Calculated properties

Task: estimate the r2SCAN with spin-orbit coupling result for LuAcSe₃ (space group #62).
Answer: r2SCAN Rashba fraction of the CBM spin texture 0.00 % and r2SCAN VBM valley splitting 0.000 meV